First-principles data

With BEEF-vdW, we obtain for NbSe3 (niobium triselenide) in P21/m an isotropic shear modulus of 16.0 GPa, an effective isotropic Young modulus Y of 39.2 GPa, an orientation-averaged Poisson's ratio of 0.227, a C11 of 20.3 GPa, a C12 of 6.6 GPa and a C13 of 11.9 GPa. Experimentally, NbSe3 (P21/m) has a Young's modulus of 250 GPa (298 K, along chain axis, vibrating reed).
With r2SCAN+D3, we obtain for cubic barium difluoride in Fm-3m a C33 of 95.5 GPa, a C44 of 26.5 GPa and a C66 of 26.5 GPa. As measured, it has a C44 of 25.3 GPa (293 K).